Crystal & Symmetry & Method & Result \\
\hline
BaGa$_{2}$H$_{2}$ & P$\bar{3}$m1 & HSE06 with spin-orbit coupling & energy gap E$_{g}$ from HSE06 with spin-orbit interaction 0.00 eV; E$_{inv}$ (HSE06, negative for inverted bands) 0.18 eV; topologically nontrivial band gap calculated with HSE06 0.00 eV \\
CaTl$_{2}$Bi$_{2}$Se$_{2}$ & R$\bar{3}$m & HSE06 with spin-orbit coupling & energy gap E$_{g}$ from HSE06 with spin-orbit interaction 0.00 eV; E$_{inv}$ (HSE06, negative for inverted bands) -0.74 eV; topologically nontrivial band gap calculated with HSE06 0.00 eV \\
cubic CsSnI$_{3}$ & - & HSE06 with spin-orbit coupling & energy gap E$_{g}$ from HSE06 with spin-orbit interaction 0.08 eV; E$_{inv}$ (HSE06, negative for inverted bands) 0.08 eV; topologically nontrivial band gap calculated with HSE06 0.00 eV \\
CaPb2As2 & P-3m1 & HSE06 with spin-orbit coupling & energy gap E$_{g}$ from HSE06 with spin-orbit interaction 0.00 eV; E$_{inv}$ (HSE06, negative for inverted bands) -0.05 eV; topologically nontrivial band gap calculated with HSE06 0.00 eV \\
ScOs$_{2}$Sb & Fm$\bar{3}$m & HSE06 with spin-orbit coupling & energy gap E$_{g}$ from HSE06 with spin-orbit interaction 0.00 eV; E$_{inv}$ (HSE06, negative for inverted bands) -0.07 eV; topologically nontrivial band gap calculated with HSE06 0.00 eV \\
NaBaBi & P6$_{3}$/mmc & HSE06 with spin-orbit coupling & energy gap E$_{g}$ from HSE06 with spin-orbit interaction 0.30 eV; E$_{inv}$ (HSE06, negative for inverted bands) -0.56 eV \\
BaMgBiSb & P4/nmm & HSE06 with spin-orbit coupling & energy gap E$_{g}$ from HSE06 with spin-orbit interaction 0.06 eV \\
SrPb$_{2}$Bi$_{2}$ & P$\bar{3}$m1 & HSE06 with spin-orbit coupling & energy gap E$_{g}$ from HSE06 with spin-orbit interaction 0.00 eV; E$_{inv}$ (HSE06, negative for inverted bands) -0.92 eV; topologically nontrivial band gap calculated with HSE06 0.00 eV \\